Computed values

Within HSE06 hybrid DFT, a complex of F in an interstitial position and a substitutional Cd impurity at the Ga site (F(i)–Cd(Ga)) in wurtzite gallium nitride [P63mc] (charge -1, spin 1/2, about C1 symmetry, nucleus: F with 3 Ga at 1.99 to 2.17 Å, 1 N at 2.24 Å and 1 Cd at 2.37 Å, part of the defect, 2.24 Å from the atom with the most spin) (remark: in a test radical the isotropic part was over 25% off the all-electron value) is found to have an isotropic part of the fluorine-19 hyperfine coupling of 98.8 MHz and an anisotropic hf coupling A_aniso of ¹⁹F (A∥ = A_iso + 2A_aniso) of 95.3 MHz.
Within HSE06 hybrid DFT, a complex of a substitutional N impurity at the O site and a substitutional F impurity at the O site (N(O)–F(O)) in theta-alumina [C2/m] (charge -1, spin 1/2, on the O site with 3 Al at a mean 1.83 Å and the O site with 4 Al at a mean 1.93 Å, about C1 symmetry, nucleus: F with 2 Al at 1.82 to 1.89 Å, part of the defect, 1.82 Å from the atom with the most spin) (remark: this charge is never the stable one; in a test radical the isotropic part was over 25% off the all-electron value) is found to have an isotropic part of the fluorine-19 hyperfine coupling of 993 MHz and an anisotropic hf coupling A_aniso of ¹⁹F (A∥ = A_iso + 2A_aniso) of 53.1 MHz.
Within PBEsol on HSE06 geometries, F on O's site next to Si on Hf's site in HfO2 [Pca21] (charge 0, spin 1/2, on the O site with 3 Hf at a mean 2.10 Å, about C1 symmetry, nucleus: F with 2 Hf at 2.07 to 2.17 Å, part of the defect, 2.63 Å from the atom with the most spin) (remark: this charge is never the stable one; the electron may be partly the host's own; in a test radical the isotropic part was over 25% off the all-electron value) is found to have an isotropic part of the fluorine-19 hyperfine coupling of 237 MHz and an anisotropic hf coupling A_aniso of ¹⁹F (A∥ = A_iso + 2A_aniso) of 27.8 MHz.
Within DD-PBE0 on HSE06 geometries, a complex of a substitutional La impurity at the Zr site and a substitutional F impurity at the O site (La(Zr)–F(O)) in zirconium silicate [I41/amd] (charge -1, spin 1/2, about Cs symmetry, nucleus: F with 1 Si at 1.65 Å, 1 Zr at 2.38 Å and 1 La at 2.54 Å, part of the defect, 2.38 Å from the atom with the most spin) (remark: this charge is never the stable one) is found to have an isotropic part of the fluorine-19 hyperfine coupling of -9.47 MHz, an anisotropic hf coupling A_aniso of ¹⁹F (A∥ = A_iso + 2A_aniso) of 11.6 MHz and a Voronoi spin population of the atom of 0.034 electrons.